DFT results

| Crystal | Space group | Method | Formation energy per atom [eV per atom] |
|---|---|---|---|
| cubic Ti$_8$C$_3$N$_4$ | P4$_3$32 | DFT-r2SCAN | -1.55 |
| Li5BiMgSn5O16 | C2221 | DFT-r2SCAN | -1.93 |
| Sc2HfTiIr4 | Pmm2 | DFT-r2SCAN | -0.87 |
| monoclinic Pt$_5$Cd$_2$AlSi$_7$ | C2/c | DFT-r2SCAN | -0.53 |